Computed values

CsCl-type CoSi in Pm-3m / SevenNet-0 (machine-learned potential) / atomic volume 10.8 A^3/atom